RPBE run on Hf3Sb in I-4, (110) surface (remark: on (110), next to Hf) finished: RPBE energy barrier for H2O dissociation from the molecularly adsorbed state = 0.14 eV, H2O dissociation TS energy (RPBE) = -0.457 eV, E_ads(dissociated H2O, adjacent fragments, RPBE) = -2.89 eV
RPBE run on CaHf3N4 (021) surface in No. 65 (remark: on (021), O next to Ca, H to Ca and N) finished: RPBE energy barrier for H2O dissociation from the molecularly adsorbed state = 0.15 eV, H2O dissociation TS energy (RPBE) = -0.245 eV
RPBE run on MnP-type IrSi in Pnma, (011) surface (remark: on (011), O next to Si, H to Ir) finished: RPBE energy barrier for H2O dissociation from the molecularly adsorbed state = 0.24 eV, H2O dissociation TS energy (RPBE) = -0.10 eV, E_ads(dissociated H2O, adjacent fragments, RPBE) = -1.35 eV
RPBE run on La3Ga4 (001) surface in No. 71 (remark: on (001), O next to La, H to Ga and La) finished: RPBE energy barrier for H2O dissociation from the molecularly adsorbed state = 0.22 eV, H2O dissociation TS energy (RPBE) = -0.27 eV, E_ads(dissociated H2O, adjacent fragments, RPBE) = -1.60 eV